Crystal; Case; Theory; Remark; Zr 3d5/2 CLS relative to the substrate component [eV]; Zr 3d5/2 BE shift from the substrate line (initial-state part only) [eV]; Final-state contribution to the Zr 3d5/2 core-level shift relative to the substrate peak [eV]
hydroxylated monoclinic ZrO2(-111), with 4.5 bridging OH per nm²; "surface Zr atom (bonded to 6 O, and to O of the adsorbate; 1.3 Å below the adsorbate-free surface's top heavy atom) beside the adsorbed product of the step O-HfCl3* + H2O → O-HfCl2(OH)* + HCl (earlier: HfCl4 binds at O-H and loses Cl as HCl), coverage 0.75 per nm²"; r2SCAN ΔSCF on r2SCAN+rVV10 geometries; "its lab check passed, but had no case like this; the product may have lower forms; less sure for a transition metal in a compound"; 0.09; -0.01; 0.10